Simulation summary

| Compound | Space group | System | Method | Remark | Result | lab value |
|---|---|---|---|---|---|---|
| MnCo2Al | Fm-3m | -0.8% biaxial strain in the (001) plane | WC | - | magnetic moment per atom 1.01 μ_B/atom | unstrained MnCo2Al (Fm-3m): saturation moment per atom = 1 μB |
| Ag2CdSnSTe3 | Cm | - | HSE06 | - | calculated bandgap 0.37 eV | - |
| GaAlO3 | R3c | - | PBEsol | - | ΔEf -2.55 eV/atom | - |
| MnGe | P213 | - | PBEsol+DMFT | - | largest paramagnetic-state d-shell local moment at long times 1.844 μB; max. instantaneous d moment 2.603 μB; quasiparticle mass enhancement 4.026 | - |
| Y3LiCu2 | P4/mmm | - | r2SCAN+D3(BJ)+SOC | - | DOS within ~0.2 eV of EF 0.641 states/eV per atom | - |
| Al3P2As | Imm2 | - | TASK | - | calculated smallest direct gap 2.496 eV | - |
| Ba2RuAlO6 | Fm-3m | - | rev-vdW-DF2 | not the ground state; doubtful: it includes the strain energy of another functional's geometry | ΔEf -2.52 eV/atom | - |
| BaSrZr2O6 | Imm2 | on the lattice of BaSrPb2O6 | HISS | without LO-TO splitting | highest-frequency Γ mode without LO–TO splitting 791 cm^-1 | - |
| 3R-tantalum carbosulfide | R-3m | - | r2SCAN+D3(BJ) | - | DOS within ~0.2 eV of EF 0.263 states/eV per atom | - |
| Ga3AlNP3 | Pmm2 | - | r2SCAN | - | electron effective mass m* 0.20 m0 | - |
| ScTiW4 | F-43m | - | PBEsol | - | lowest q = 0 optical phonon frequency ν_opt (minus sign if imaginary) 123.3 cm^-1; λe-ph 0.200; conduction-electron mean free path at 300 K 10.01 nm | - |
| Zr8LiPdAg2 | I4/mmm | - | HSE12 | - | DOS within ~0.4 eV of EF 0.417 states/eV per atom | - |
| MgCdZn2S4 | R3m | -3.6% uniaxial strain along [11-20] | mBJ | - | calculated bandgap 3.04 eV | - |
| V2Al3 | C2/m | - | HSE12 | - | DOS within ~0.2 eV of EF 0.198 states/eV per atom | - |
| Na3PoF | Pm-3m | - | r2SCAN | - | atomic volume 21.4 Å3/atom | - |
| Tl3TeCl | C2/m | - | r2SCAN+rVV10 | - | atomic volume 34.2 Å3/atom | - |
| Pd2Cu | I4/mmm | - | PBEsol | - | calculated bandgap 0.00 eV | - |
| Al3BP3As | Pmm2 | +0.5% biaxial strain in the (001) plane | r2SCAN | - | longest center-to-vertex distance in the B coordination polyhedron 2.158 angstrom; perpendicular strain ε⊥ along the (001) normal -0.395 % | - |
| CH3Cl | Cmc21 | at 3 GPa | HSE06+D3 | - | atomic volume 9.9 Å3/atom | - |
| InSn2 | I4/mmm | - | optB86b-vdW | doubtful: it includes the strain energy of another functional's geometry | ΔEf 0.00 eV/atom | - |
| Pd4Au | Immm | +1.5% biaxial strain in the (010) plane | EAM (force field) | - | strain energy per atom 2.272 meV per atom; mean in-plane stress (negative in compression) 1.510 GPa | - |
| low cristobalite (silica) | - | +2% biaxial strain in the (110) plane, other dimensions held | r2SCAN | - | strain energy per atom 1.553 meV per atom; mean in-plane stress (negative in compression) 0.816 GPa | - |
| RbNaPtC2 | P3m1 | - | r2SCAN | doubtful | hole conductivity effective mass (directional harmonic mean) 0.462 m0 | - |
| MgLa2ZrO6 | C2/m | - | PBEsol | - | electron effective mass m* 2.19 m0 | - |